Relaxed structures from a DFT study of these cases:
- a layer of atomic H on the Si-terminated hexagonal MoSi2(10-11) surface; 9.8 H atoms/nm²
- subsurface interstitial H under the Si-terminated hexagonal MoSi2(10-11) surface
- inward diffusion of H at the Si-terminated hexagonal MoSi2(10-11) surface
- outward diffusion of H at the Si-terminated hexagonal MoSi2(10-11) surface
- the transition state for diffusion of H into the Si-terminated hexagonal MoSi2(10-11) surface

They can include metastable forms, forms that only their symmetry keeps from distorting, and reference structures, such as a clean host or a free molecule. Many lattices were held, and may come from another functional. Learned potentials proposed many of the starting structures, and made any amorphous part.

A slab (7 H, 18 Mo and 40 Si atoms), relaxed in rev-vdW-DF2 with the first 18 atoms held:
65
Lattice="8.0505 0 0 -2.6412 8.8361 0 0 0 23.8" pbc="T T F"
Si 4.406 2.539 5.5
Si 6.859 3.272 5.518
Si 3.085 6.957 5.5
Si 5.538 7.69 5.518
Si 1.932 0.578 6.096
Si 0.611 4.996 6.096
Mo 4.406 0.114 6.648
Si 6.879 0.835 6.639
Mo 3.085 4.532 6.648
Si 5.559 5.253 6.639
Mo 0.622 2.592 7.217
Mo -0.699 7.01 7.217
Si 3.085 2.107 7.795
Mo 5.548 2.862 7.786
Si 1.764 6.525 7.795
Mo 4.228 7.28 7.786
Si 0.632 0.189 8.338
Si -0.689 4.607 8.338
Si 5.504 0.477 8.888
Si 1.752 4.173 8.887
Si 4.179 4.898 8.892
Si 0.435 8.596 8.862
Si 7.319 2.183 9.497
Si 5.997 6.6 9.481
Si 4.212 2.442 10.043
Si 2.884 6.87 10.042
Mo 1.741 1.728 10.089
Mo 0.412 6.132 10.075
Mo 5.975 4.213 10.589
Mo 4.671 8.632 10.615
Mo 4.184 0.018 11.165
Si 0.41 3.719 11.206
Mo 2.882 4.489 11.245
Si -0.915 8.135 11.185
Si 5.951 1.786 11.731
Si 4.693 6.209 11.687
Si 0.339 1.346 12.346
Si -0.938 5.763 12.304
Si 2.798 2.109 12.389
Si 1.531 6.499 12.389
Si 4.602 3.786 13.036
Si 3.312 8.257 12.98
Mo -0.948 3.357 13.33
Mo -2.282 7.74 13.394
Si 0.218 8.482 13.466
Si 1.497 4.054 13.562
Mo 4.618 1.375 13.979
Mo 3.308 5.799 14.209
Si 5.766 5.346 14.569
Mo 0.088 6.085 14.561
Mo 1.388 1.709 14.656
Si 6.963 1.006 14.804
Si 3.397 3.298 15.24
Si 1.826 7.818 15.32
Si 4.394 7.604 15.589
Si -1.141 7.92 15.619
Si -0.523 3.509 15.743
H 2.943 5.265 15.839
H 1.791 0.605 16.184
H 0.912 2.712 16.164
Si 5.383 2.502 16.285
H 0.101 4.904 16.258
H 5.616 7.62 16.744
H 1.883 8.162 16.791
H 5.159 1.889 17.643

A slab (7 H, 18 Mo and 40 Si atoms), relaxed in rev-vdW-DF2 with the first 18 atoms held:
65
Lattice="8.0505 0 0 -2.6412 8.8361 0 0 0 23.8" pbc="T T F"
Si 4.406 2.539 5.5
Si 6.859 3.272 5.518
Si 3.085 6.957 5.5
Si 5.538 7.69 5.518
Si 1.932 0.578 6.096
Si 0.611 4.996 6.096
Mo 4.406 0.114 6.648
Si 6.879 0.835 6.639
Mo 3.085 4.532 6.648
Si 5.559 5.253 6.639
Mo 0.622 2.592 7.217
Mo -0.699 7.01 7.217
Si 3.085 2.107 7.795
Mo 5.548 2.862 7.786
Si 1.764 6.525 7.795
Mo 4.228 7.28 7.786
Si 0.632 0.189 8.338
Si -0.689 4.607 8.338
Si 5.497 0.476 8.895
Si 1.75 4.175 8.873
Si 4.177 4.897 8.893
Si 0.431 8.593 8.871
Si 7.312 2.184 9.501
Si 5.993 6.606 9.5
Si 4.206 2.444 10.045
Si 2.887 6.868 10.046
Mo 1.734 1.723 10.08
Mo 0.413 6.137 10.072
Mo 5.972 4.212 10.599
Mo 4.662 8.633 10.599
Mo 4.182 0.029 11.182
Si 0.402 3.719 11.216
Mo 2.859 4.456 11.197
Si -0.912 8.139 11.217
Si 5.952 1.777 11.736
Si 4.636 6.196 11.727
Si 0.352 1.359 12.319
Si -0.965 5.786 12.297
Si 2.792 2.091 12.392
Si 1.48 6.52 12.379
Si 4.58 3.779 13.027
Si 3.291 8.209 13.038
Mo -0.957 3.36 13.345
Mo -2.271 7.756 13.335
Si 1.508 4.064 13.582
Si 0.196 8.489 13.606
Mo 4.632 1.382 13.995
Mo 3.274 5.806 14.044
Si 7 1.001 14.606
Mo 1.36 1.694 14.636
Si 5.742 5.352 14.58
Mo 0.072 6.105 14.57
Si 3.382 3.32 15.254
Si 2.022 7.661 15.277
Si -1.796 7.839 15.742
Si -0.486 3.474 15.755
H -0.341 7.099 16.106
H 1.457 0.432 16.231
H 0.937 2.681 16.169
H 0.151 4.878 16.223
Si 5.415 2.522 16.271
Si 4.391 6.403 16.26
H 2.128 8.083 16.727
H 5.186 1.892 17.619
H 4.096 5.935 17.661

A slab (7 H, 18 Mo and 40 Si atoms), relaxed in rev-vdW-DF2 with the first 18 atoms held:
65
Lattice="8.0505 0 0 -2.6412 8.8361 0 0 0 23.8" pbc="T T F"
Si 4.406 2.539 5.5
Si 6.859 3.272 5.518
Si 3.085 6.957 5.5
Si 5.538 7.69 5.518
Si 1.932 0.578 6.096
Si 0.611 4.996 6.096
Mo 4.406 0.114 6.648
Si 6.879 0.835 6.639
Mo 3.085 4.532 6.648
Si 5.559 5.253 6.639
Mo 0.622 2.592 7.217
Mo -0.699 7.01 7.217
Si 3.085 2.107 7.795
Mo 5.548 2.862 7.786
Si 1.764 6.525 7.795
Mo 4.228 7.28 7.786
Si 0.632 0.189 8.338
Si -0.689 4.607 8.338
Si 5.499 0.478 8.896
Si 1.752 4.176 8.866
Si 4.181 4.895 8.892
Si 0.43 8.593 8.874
Si 7.305 2.184 9.503
Si 5.99 6.603 9.505
Si 4.209 2.44 10.043
Si 2.887 6.863 10.043
Mo 1.728 1.72 10.075
Mo 0.412 6.138 10.077
Mo 5.978 4.207 10.616
Mo 4.654 8.634 10.608
Mo 4.188 0.042 11.197
Si 0.403 3.712 11.195
Mo 2.862 4.457 11.179
Si -0.916 8.132 11.205
Si 5.956 1.79 11.775
Si 4.627 6.209 11.752
Si 0.339 1.35 12.332
Si -0.973 5.747 12.326
Si 2.813 2.09 12.373
Si 1.493 6.522 12.378
Si 4.62 3.84 12.992
Si 3.326 8.245 13.003
Mo -2.236 7.755 13.341
Mo -0.946 3.363 13.397
Si 1.555 4.064 13.499
Si 0.21 8.464 13.544
Mo 4.634 1.422 14.03
Mo 3.309 5.853 14.033
Mo 1.415 1.626 14.544
Mo 0.079 6.066 14.582
Si 5.686 5.401 14.802
Si 7.058 0.684 14.868
Si 1.96 7.751 15.228
Si 3.166 3.368 15.338
Si 5.709 3.095 15.525
Si 0.159 3.419 15.646
Si -1.543 7.898 15.716
H 0.513 4.957 16.114
H -0.187 7.019 16.143
Si 4.296 7.267 16.137
H 1.694 0.504 16.169
H 6.966 3.188 16.75
H 1.841 8.207 16.663
H 3.176 3.74 16.803
H 3.935 6.916 17.564

A slab (7 H, 18 Mo and 40 Si atoms), relaxed in rev-vdW-DF2 with the first 18 atoms held:
65
Lattice="8.0505 0 0 -2.6412 8.8361 0 0 0 23.8" pbc="T T F"
Si 4.406 2.539 5.5
Si 6.859 3.272 5.518
Si 3.085 6.957 5.5
Si 5.538 7.69 5.518
Si 1.932 0.578 6.096
Si 0.611 4.996 6.096
Mo 4.406 0.114 6.648
Si 6.879 0.835 6.639
Mo 3.085 4.532 6.648
Si 5.559 5.253 6.639
Mo 0.622 2.592 7.217
Mo -0.699 7.01 7.217
Si 3.085 2.107 7.795
Mo 5.548 2.862 7.786
Si 1.764 6.525 7.795
Mo 4.228 7.28 7.786
Si 0.632 0.189 8.338
Si -0.689 4.607 8.338
Si 5.499 0.472 8.889
Si 1.748 4.177 8.875
Si 4.184 4.893 8.893
Si 0.429 8.592 8.862
Si 7.309 2.178 9.496
Si 5.996 6.608 9.498
Si 4.212 2.437 10.032
Si 2.886 6.87 10.036
Mo 1.728 1.731 10.086
Mo 0.402 6.125 10.072
Mo 5.984 4.204 10.647
Mo 4.674 8.637 10.614
Mo 4.188 0.014 11.146
Si 0.39 3.704 11.206
Mo 2.862 4.49 11.205
Si -0.905 8.135 11.205
Si 5.959 1.784 11.749
Si 4.679 6.223 11.723
Si -0.954 5.765 12.331
Si 0.349 1.338 12.365
Si 2.819 2.098 12.352
Si 1.529 6.517 12.37
Si 4.653 3.833 12.944
Si 3.327 8.251 12.975
Mo -2.26 7.769 13.382
Mo -0.95 3.311 13.526
Si 1.533 4.074 13.451
Si 0.204 8.48 13.53
Mo 4.634 1.388 13.907
Mo 3.352 5.823 14.142
Mo 0.15 6.08 14.538
Mo 1.48 1.728 14.621
Si 7.056 0.888 14.79
Si 5.799 5.254 14.79
Si 3.399 3.344 15.067
Si 1.92 7.84 15.271
Si 0.126 3.717 15.742
Si 4.522 7.534 15.742
Si 5.582 2.873 15.773
H 3.114 5.037 15.753
Si -1.212 7.752 15.755
H 0.795 5.238 16.037
H 1.753 0.479 16.133
H 1.599 2.83 16.08
H 1.915 8.19 16.738
H 5.892 2.384 17.156
H -0.303 3.628 17.17

A slab (7 H, 18 Mo and 40 Si atoms), relaxed in rev-vdW-DF2 with the first 18 atoms held:
65
Lattice="8.0505 0 0 -2.6412 8.8361 0 0 0 23.8" pbc="T T F"
Si 4.406 2.539 5.5
Si 6.859 3.272 5.518
Si 3.085 6.957 5.5
Si 5.538 7.69 5.518
Si 1.932 0.578 6.096
Si 0.611 4.996 6.096
Mo 4.406 0.114 6.648
Si 6.879 0.835 6.639
Mo 3.085 4.532 6.648
Si 5.559 5.253 6.639
Mo 0.622 2.592 7.217
Mo -0.699 7.01 7.217
Si 3.085 2.107 7.795
Mo 5.548 2.862 7.786
Si 1.764 6.525 7.795
Mo 4.228 7.28 7.786
Si 0.632 0.189 8.338
Si -0.689 4.607 8.338
Si 5.501 0.477 8.891
Si 1.754 4.173 8.888
Si 4.181 4.901 8.893
Si 0.433 8.594 8.867
Si 7.319 2.182 9.492
Si 6.003 6.605 9.481
Si 4.215 2.446 10.046
Si 2.883 6.871 10.045
Mo 1.745 1.731 10.085
Mo 0.416 6.133 10.075
Mo 5.979 4.215 10.586
Mo 4.673 8.633 10.606
Mo 4.181 0.025 11.18
Si 0.412 3.72 11.198
Si -0.909 8.133 11.207
Mo 2.891 4.49 11.253
Si 5.958 1.781 11.73
Si 4.701 6.22 11.68
Si 0.348 1.356 12.325
Si -0.931 5.757 12.298
Si 2.809 2.101 12.379
Si 1.517 6.496 12.392
Si 4.623 3.792 13.033
Si 3.286 8.222 12.982
Mo -0.945 3.35 13.325
Mo -2.293 7.749 13.392
Si 1.482 4.056 13.547
Si 0.195 8.475 13.552
Mo 4.621 1.384 14.009
Mo 3.306 5.79 14.218
Si 5.762 5.382 14.548
Mo 1.401 1.694 14.627
Mo 0.088 6.076 14.552
Si 7.046 0.844 14.681
Si 3.328 3.272 15.191
Si 1.87 7.787 15.318
Si -0.524 3.42 15.739
H 2.824 5.263 15.81
Si 4.501 7.533 15.774
Si -1.236 7.775 15.767
H 1.735 0.503 16.151
Si 5.413 2.241 16.243
H 0.915 2.638 16.159
H 0.062 4.81 16.281
H 4.194 3.478 16.61
H 1.878 8.092 16.797
H 5.171 1.636 17.602

A slab (7 H, 18 Mo and 40 Si atoms), relaxed in rev-vdW-DF2 with the first 18 atoms held:
65
Lattice="8.0505 0 0 -2.6412 8.8361 0 0 0 23.8" pbc="T T F"
Si 4.406 2.539 5.5
Si 6.859 3.272 5.518
Si 3.085 6.957 5.5
Si 5.538 7.69 5.518
Si 1.932 0.578 6.096
Si 0.611 4.996 6.096
Mo 4.406 0.114 6.648
Si 6.879 0.835 6.639
Mo 3.085 4.532 6.648
Si 5.559 5.253 6.639
Mo 0.622 2.592 7.217
Mo -0.699 7.01 7.217
Si 3.085 2.107 7.795
Mo 5.548 2.862 7.786
Si 1.764 6.525 7.795
Mo 4.228 7.28 7.786
Si 0.632 0.189 8.338
Si -0.689 4.607 8.338
Si 5.501 0.48 8.89
Si 1.753 4.172 8.887
Si 4.179 4.902 8.892
Si 0.433 8.594 8.873
Si 7.323 2.183 9.489
Si 6.002 6.602 9.482
Si 4.207 2.447 10.047
Si 2.885 6.87 10.047
Mo 1.742 1.727 10.088
Mo 0.418 6.136 10.076
Mo 5.977 4.214 10.58
Mo 4.67 8.631 10.601
Mo 4.189 0.037 11.193
Si 0.409 3.715 11.203
Mo 2.883 4.479 11.244
Si -0.912 8.133 11.203
Si 5.986 1.785 11.697
Si 4.689 6.21 11.69
Si 0.348 1.343 12.341
Si -0.945 5.752 12.297
Si 2.81 2.088 12.397
Si 1.513 6.5 12.389
Si 4.595 3.776 13.043
Si 3.286 8.239 12.996
Mo -0.958 3.337 13.322
Mo -2.298 7.742 13.381
Si 1.496 4.05 13.547
Si 0.179 8.448 13.541
Mo 4.596 1.342 14.068
Mo 3.314 5.807 14.175
Mo 0.078 6.064 14.544
Mo 1.399 1.71 14.63
Si 5.755 5.345 14.578
Si 7.025 0.882 14.733
Si 3.345 3.365 15.262
Si 1.885 7.708 15.334
H 4.357 0.942 15.749
Si -0.503 3.486 15.727
Si 4.494 7.547 15.744
H 2.979 5.165 15.795
Si -1.246 7.779 15.756
H 1.72 0.509 16.148
H 0.898 2.661 16.165
H 0.117 4.885 16.237
Si 5.354 2.602 16.271
H 1.905 7.953 16.823
H 5.171 1.952 17.617

A slab (7 H, 18 Mo and 40 Si atoms), relaxed in rev-vdW-DF2 with the first 18 atoms held:
65
Lattice="8.0505 0 0 -2.6412 8.8361 0 0 0 23.8" pbc="T T F"
Si 4.406 2.539 5.5
Si 6.859 3.272 5.518
Si 3.085 6.957 5.5
Si 5.538 7.69 5.518
Si 1.932 0.578 6.096
Si 0.611 4.996 6.096
Mo 4.406 0.114 6.648
Si 6.879 0.835 6.639
Mo 3.085 4.532 6.648
Si 5.559 5.253 6.639
Mo 0.622 2.592 7.217
Mo -0.699 7.01 7.217
Si 3.085 2.107 7.795
Mo 5.548 2.862 7.786
Si 1.764 6.525 7.795
Mo 4.228 7.28 7.786
Si 0.632 0.189 8.338
Si -0.689 4.607 8.338
Si 5.501 0.477 8.892
Si 1.754 4.174 8.884
Si 4.182 4.901 8.891
Si 0.433 8.594 8.869
Si 7.316 2.18 9.492
Si 6.003 6.606 9.484
Si 4.216 2.444 10.044
Si 2.886 6.869 10.045
Mo 1.743 1.729 10.082
Mo 0.417 6.135 10.075
Mo 5.976 4.215 10.589
Mo 4.673 8.632 10.607
Mo 4.185 0.031 11.188
Si 0.408 3.716 11.186
Mo 2.887 4.484 11.243
Si -0.905 8.135 11.21
Si 5.961 1.781 11.743
Si 4.692 6.219 11.693
Si 0.348 1.355 12.321
Si -0.926 5.764 12.296
Si 2.824 2.085 12.374
Si 1.524 6.505 12.393
Si 4.639 3.798 13.01
Si 3.291 8.231 12.99
Mo -0.939 3.356 13.326
Mo -2.285 7.748 13.385
Si 1.479 4.064 13.507
Si 0.213 8.483 13.57
Mo 4.639 1.409 14.052
Mo 3.331 5.775 14.202
Si 5.786 5.383 14.532
Mo 1.393 1.686 14.617
Mo 0.106 6.075 14.553
Si 7.04 0.848 14.704
Si 3.279 3.284 15.077
Si 1.888 7.776 15.348
Si -0.452 3.414 15.737
H 3.047 4.881 15.795
Si 4.504 7.541 15.769
Si -1.233 7.762 15.765
H 1.708 0.496 16.149
H 1.003 2.659 16.149
H 0.138 4.828 16.244
Si 5.463 2.403 16.358
H 4.742 3.688 16.824
H 1.889 8.121 16.818
H 5.359 1.561 17.602

A slab (7 H, 18 Mo and 40 Si atoms), relaxed in rev-vdW-DF2 with the first 18 atoms held:
65
Lattice="8.0505 0 0 -2.6412 8.8361 0 0 0 23.8" pbc="T T F"
Si 4.406 2.539 5.5
Si 6.859 3.272 5.518
Si 3.085 6.957 5.5
Si 5.538 7.69 5.518
Si 1.932 0.578 6.096
Si 0.611 4.996 6.096
Mo 4.406 0.114 6.648
Si 6.879 0.835 6.639
Mo 3.085 4.532 6.648
Si 5.559 5.253 6.639
Mo 0.622 2.592 7.217
Mo -0.699 7.01 7.217
Si 3.085 2.107 7.795
Mo 5.548 2.862 7.786
Si 1.764 6.525 7.795
Mo 4.228 7.28 7.786
Si 0.632 0.189 8.338
Si -0.689 4.607 8.338
Si 5.496 0.478 8.893
Si 1.746 4.175 8.877
Si 4.182 4.894 8.895
Si 0.428 8.592 8.867
Si 7.306 2.182 9.503
Si 5.99 6.604 9.504
Si 4.208 2.441 10.042
Si 2.883 6.866 10.046
Mo 1.728 1.727 10.072
Mo 0.404 6.131 10.072
Mo 5.981 4.203 10.646
Mo 4.662 8.632 10.609
Mo 4.187 0.027 11.164
Si 0.394 3.705 11.218
Mo 2.864 4.485 11.198
Si -0.911 8.129 11.209
Si 4.667 6.207 11.734
Si 5.954 1.794 11.766
Si 0.348 1.329 12.332
Si -0.969 5.755 12.332
Si 2.807 2.102 12.352
Si 1.504 6.511 12.384
Si 4.619 3.827 13.005
Si 3.285 8.248 13.001
Mo -2.287 7.748 13.374
Mo -0.951 3.299 13.503
Si 1.551 4.039 13.478
Si 0.191 8.454 13.541
Mo 4.593 1.403 13.958
Mo 3.322 5.832 14.118
Mo 1.45 1.665 14.504
Mo 0.122 6.05 14.526
Si 7.054 0.879 14.759
Si 5.771 5.202 14.837
Si 1.881 7.818 15.305
Si 3.213 3.297 15.393
Si 5.631 2.92 15.713
H 3.039 5.208 15.722
Si 4.506 7.53 15.724
Si -1.23 7.735 15.75
Si 0.29 3.521 15.758
H 0.72 5.118 16.012
H 1.713 0.462 16.12
H 1.895 8.122 16.783
H 3.225 3.489 16.9
H 5.954 2.473 17.109
H -0.103 3.455 17.202

A slab (7 H, 18 Mo and 40 Si atoms), relaxed in rev-vdW-DF2 with the first 18 atoms held:
65
Lattice="8.0505 0 0 -2.6412 8.8361 0 0 0 23.8" pbc="T T F"
Si 4.406 2.539 5.5
Si 6.859 3.272 5.518
Si 3.085 6.957 5.5
Si 5.538 7.69 5.518
Si 1.932 0.578 6.096
Si 0.611 4.996 6.096
Mo 4.406 0.114 6.648
Si 6.879 0.835 6.639
Mo 3.085 4.532 6.648
Si 5.559 5.253 6.639
Mo 0.622 2.592 7.217
Mo -0.699 7.01 7.217
Si 3.085 2.107 7.795
Mo 5.548 2.862 7.786
Si 1.764 6.525 7.795
Mo 4.228 7.28 7.786
Si 0.632 0.189 8.338
Si -0.689 4.607 8.338
Si 5.498 0.473 8.891
Si 1.746 4.176 8.876
Si 4.183 4.893 8.895
Si 0.429 8.592 8.862
Si 7.307 2.179 9.496
Si 5.991 6.604 9.499
Si 4.213 2.44 10.037
Si 2.888 6.868 10.039
Mo 1.728 1.729 10.075
Mo 0.401 6.129 10.072
Mo 5.982 4.207 10.644
Mo 4.669 8.634 10.617
Mo 4.186 0.017 11.153
Si 0.391 3.71 11.204
Mo 2.866 4.49 11.201
Si -0.909 8.128 11.203
Si 4.677 6.214 11.735
Si 5.964 1.788 11.754
Si 0.377 1.347 12.331
Si 2.825 2.096 12.346
Si -0.965 5.759 12.342
Si 1.52 6.509 12.37
Si 4.624 3.826 12.986
Si 3.303 8.243 12.993
Si 1.539 4.061 13.447
Mo -2.287 7.778 13.394
Mo -0.952 3.314 13.508
Si 0.199 8.476 13.524
Mo 4.639 1.382 13.922
Mo 3.347 5.831 14.143
Mo 0.15 6.065 14.533
Mo 1.478 1.692 14.559
Si 7.091 0.928 14.659
Si 5.831 5.157 14.838
Si 3.287 3.315 15.176
Si 1.882 7.799 15.265
H 3.102 4.998 15.743
Si 4.62 7.317 15.74
Si -1.164 7.791 15.733
Si 5.559 2.879 15.772
Si 0.307 3.567 15.761
H 0.783 5.153 16.014
H 6.805 0.019 16.13
H 1.694 0.503 16.183
H 1.983 8.166 16.726
H 5.919 2.417 17.152
H -0.203 3.518 17.169

A slab (7 H, 18 Mo and 40 Si atoms), relaxed in rev-vdW-DF2 with the first 18 atoms held:
65
Lattice="8.0505 0 0 -2.6412 8.8361 0 0 0 23.8" pbc="T T F"
Si 4.406 2.539 5.5
Si 6.859 3.272 5.518
Si 3.085 6.957 5.5
Si 5.538 7.69 5.518
Si 1.932 0.578 6.096
Si 0.611 4.996 6.096
Mo 4.406 0.114 6.648
Si 6.879 0.835 6.639
Mo 3.085 4.532 6.648
Si 5.559 5.253 6.639
Mo 0.622 2.592 7.217
Mo -0.699 7.01 7.217
Si 3.085 2.107 7.795
Mo 5.548 2.862 7.786
Si 1.764 6.525 7.795
Mo 4.228 7.28 7.786
Si 0.632 0.189 8.338
Si -0.689 4.607 8.338
Si 5.495 0.481 8.893
Si 1.749 4.174 8.887
Si 4.181 4.901 8.895
Si 0.431 8.592 8.871
Si 7.309 2.179 9.499
Si 5.993 6.604 9.498
Mo 1.734 1.727 10.074
Si 4.201 2.451 10.052
Mo 0.41 6.135 10.068
Si 2.886 6.864 10.051
Mo 5.981 4.207 10.606
Mo 4.661 8.629 10.6
Mo 4.185 0.029 11.175
Si 0.389 3.704 11.213
Mo 2.874 4.484 11.229
Si -0.917 8.137 11.21
Si 5.946 1.79 11.736
Si 4.677 6.193 11.72
Si 0.317 1.337 12.336
Si -0.954 5.764 12.305
Si 2.78 2.093 12.38
Si 1.517 6.517 12.389
Si 3.284 8.248 13.027
Si 4.56 3.772 13.132
Mo -0.994 3.333 13.4
Mo -2.301 7.732 13.364
Si 1.5 4.06 13.485
Si 0.161 8.472 13.549
Mo 4.555 1.345 14.002
Mo 3.33 5.828 14.19
Mo 1.371 1.701 14.526
Mo 0.11 6.087 14.52
Si 5.796 5.331 14.61
Si 6.972 0.984 14.783
Si 3.169 3.354 15.297
Si 1.872 7.798 15.325
Si 0.037 3.527 15.721
Si 4.51 7.59 15.708
H 3.017 5.133 15.799
Si -1.238 7.796 15.751
H 0.639 5.046 16.01
H 1.677 0.526 16.109
Si 4.479 1.935 16.523
H 1.934 7.985 16.819
H -0.644 3.46 17.049
H 5.676 2.375 17.309
H 3.565 1.228 17.475

A slab (7 H, 18 Mo and 40 Si atoms), relaxed in rev-vdW-DF2 with the first 18 atoms held:
65
Lattice="8.0505 0 0 -2.6412 8.8361 0 0 0 23.8" pbc="T T F"
Si 4.406 2.539 5.5
Si 6.859 3.272 5.518
Si 3.085 6.957 5.5
Si 5.538 7.69 5.518
Si 1.932 0.578 6.096
Si 0.611 4.996 6.096
Mo 4.406 0.114 6.648
Si 6.879 0.835 6.639
Mo 3.085 4.532 6.648
Si 5.559 5.253 6.639
Mo 0.622 2.592 7.217
Mo -0.699 7.01 7.217
Si 3.085 2.107 7.795
Mo 5.548 2.862 7.786
Si 1.764 6.525 7.795
Mo 4.228 7.28 7.786
Si 0.632 0.189 8.338
Si -0.689 4.607 8.338
Si 5.5 0.478 8.89
Si 1.75 4.173 8.885
Si 4.187 4.892 8.891
Si 0.432 8.595 8.863
Si 7.311 2.182 9.496
Si 6.016 6.61 9.472
Si 4.217 2.438 10.043
Si 2.868 6.879 10.028
Mo 1.734 1.731 10.083
Mo 0.407 6.122 10.078
Mo 5.985 4.205 10.648
Mo 4.675 8.639 10.607
Mo 4.193 0.011 11.158
Si 0.394 3.701 11.213
Mo 2.881 4.498 11.224
Si -0.898 8.13 11.204
Si 4.702 6.237 11.61
Si 5.962 1.787 11.763
Si 0.352 1.341 12.35
Si -0.931 5.744 12.344
Si 2.818 2.088 12.356
Si 1.535 6.499 12.383
Si 4.624 3.797 13.016
Si 3.304 8.246 12.995
Mo -2.274 7.745 13.364
Mo -0.962 3.303 13.538
Si 1.531 4.052 13.457
Si 0.203 8.458 13.545
H 5.078 6.043 13.562
Mo 4.62 1.369 13.93
Mo 3.363 5.811 14.184
Mo 1.466 1.672 14.556
Mo 0.142 6.048 14.555
Si 7.057 0.884 14.78
Si 5.847 5.074 15.05
Si 3.272 3.288 15.19
Si 1.9 7.812 15.301
Si -1.219 7.735 15.75
Si 5.531 2.798 15.835
Si 0.308 3.543 15.78
H 3.101 5.022 15.784
Si 4.52 7.546 15.775
H 0.811 5.127 16.018
H 1.705 0.468 16.133
H 1.914 8.173 16.766
H 5.9 2.322 17.208
H -0.217 3.504 17.184

A slab (7 H, 18 Mo and 40 Si atoms), relaxed in rev-vdW-DF2 with the first 18 atoms held:
65
Lattice="8.0505 0 0 -2.6412 8.8361 0 0 0 23.8" pbc="T T F"
Si 4.406 2.539 5.5
Si 6.859 3.272 5.518
Si 3.085 6.957 5.5
Si 5.538 7.69 5.518
Si 1.932 0.578 6.096
Si 0.611 4.996 6.096
Mo 4.406 0.114 6.648
Si 6.879 0.835 6.639
Mo 3.085 4.532 6.648
Si 5.559 5.253 6.639
Mo 0.622 2.592 7.217
Mo -0.699 7.01 7.217
Si 3.085 2.107 7.795
Mo 5.548 2.862 7.786
Si 1.764 6.525 7.795
Mo 4.228 7.28 7.786
Si 0.632 0.189 8.338
Si -0.689 4.607 8.338
Si 5.5 0.473 8.891
Si 1.747 4.176 8.874
Si 4.185 4.893 8.893
Si 0.43 8.593 8.864
Si 7.305 2.179 9.499
Si 5.995 6.607 9.499
Si 4.212 2.439 10.035
Si 2.886 6.87 10.037
Mo 1.725 1.73 10.078
Mo 0.403 6.128 10.072
Mo 5.982 4.205 10.65
Mo 4.671 8.633 10.621
Mo 4.191 0.02 11.155
Si 0.387 3.706 11.205
Mo 2.865 4.488 11.198
Si -0.903 8.134 11.2
Si 4.669 6.21 11.726
Si 5.955 1.795 11.762
Si 0.353 1.352 12.34
Si 2.815 2.096 12.344
Si -0.953 5.757 12.335
Si 1.532 6.523 12.368
Si 4.624 3.827 12.983
Si 3.332 8.269 12.995
Si 1.53 4.066 13.438
Mo -2.243 7.757 13.387
Mo -0.962 3.305 13.539
Si 0.231 8.465 13.522
Mo 4.612 1.399 13.929
Mo 3.343 5.834 14.121
Mo 0.153 6.06 14.533
Mo 1.492 1.713 14.556
H 0.497 0.192 14.722
Si 5.803 5.229 14.805
Si 6.93 0.974 14.892
Si 3.283 3.345 15.177
Si 1.888 7.801 15.283
H 3.108 5.042 15.737
Si 4.5 7.505 15.701
Si 5.54 2.963 15.799
Si 0.321 3.583 15.764
Si -1.205 7.618 15.864
H 0.812 5.169 16.009
H 1.778 0.357 16.186
H 1.924 8.179 16.744
H 5.869 2.536 17.199
H -0.178 3.531 17.176

A slab (7 H, 18 Mo and 40 Si atoms), relaxed in rev-vdW-DF2 with the first 18 atoms held:
65
Lattice="8.0505 0 0 -2.6412 8.8361 0 0 0 23.8" pbc="T T F"
Si 4.406 2.539 5.5
Si 6.859 3.272 5.518
Si 3.085 6.957 5.5
Si 5.538 7.69 5.518
Si 1.932 0.578 6.096
Si 0.611 4.996 6.096
Mo 4.406 0.114 6.648
Si 6.879 0.835 6.639
Mo 3.085 4.532 6.648
Si 5.559 5.253 6.639
Mo 0.622 2.592 7.217
Mo -0.699 7.01 7.217
Si 3.085 2.107 7.795
Mo 5.548 2.862 7.786
Si 1.764 6.525 7.795
Mo 4.228 7.28 7.786
Si 0.632 0.189 8.338
Si -0.689 4.607 8.338
Si 5.5 0.472 8.89
Si 1.748 4.179 8.875
Si 4.187 4.897 8.893
Si 0.43 8.59 8.867
Si 7.322 2.183 9.483
Si 5.997 6.609 9.499
Si 4.191 2.452 10.02
Si 2.892 6.868 10.042
Mo 1.73 1.724 10.083
Mo 0.405 6.126 10.073
Mo 5.986 4.203 10.644
Mo 4.67 8.641 10.624
Mo 4.191 0.014 11.157
Si 0.399 3.704 11.208
Mo 2.872 4.483 11.201
Si -0.906 8.125 11.214
Si 5.946 1.799 11.666
Si 4.684 6.213 11.733
Si -0.953 5.758 12.341
Si 0.399 1.331 12.357
Si 2.835 2.088 12.356
Si 1.529 6.51 12.373
Si 4.628 3.834 12.993
Si 3.323 8.22 13.005
Mo -2.264 7.758 13.397
H 6.448 1.591 13.487
Mo -0.94 3.33 13.511
Si 1.549 4.054 13.453
Si 0.216 8.467 13.536
Mo 4.664 1.389 13.931
Mo 3.354 5.815 14.134
Mo 0.168 6.056 14.531
Mo 1.474 1.684 14.581
Si 5.823 5.231 14.817
Si 7.118 0.807 15.031
Si 3.297 3.314 15.185
Si 1.921 7.796 15.273
H 3.11 5.016 15.745
Si 5.577 2.932 15.8
Si 0.316 3.562 15.78
Si 4.551 7.4 15.79
Si -1.186 7.725 15.753
H 0.794 5.149 16.021
H 1.741 0.452 16.155
H 1.944 8.198 16.726
H 5.872 2.528 17.215
H -0.197 3.529 17.188
